Calculated properties

We ran HSE06 hybrid DFT on a neutral P vacancy (next to 3 Ru and 6 Y) in YRuP (P-62m) (27-atom cell, from the pure elements) (remark: doubtful: it includes the strain energy of another functional's geometry) and found that its formation energy E$_f$ is 4.8 eV.
We ran DFT (PBEsol) on MnFe$_2$Pd$_2$Ni$_7$ (No. 115) and found that its density of electronic states g(E) within roughly 0.4 eV on either side of the Fermi level is 0.828 states/eV per atom, its spin polarisation near the Fermi level is -35.99 % and its largest on-site spin moment is 3.455 Bohr magnetons.
We ran r2SCAN meta-GGA on the (110) surface plane of WVO$_4$ (No. 109) (4.7 Å thick film) and found that its average nearest-neighbour interatomic distance is 1.856 Å, its z$_{max}$ − z$_{min}$ of the slab's atomic positions is 4.828 Å and its shortest nearest-neighbor distance is 1.797 Å.
When Sr$_4$In$_2$Ga (No. 166) is calculated with DFT (PBEsol) (remark: without LO-TO splitting), the highest-frequency Γ mode without LO–TO splitting is 117 cm^-1.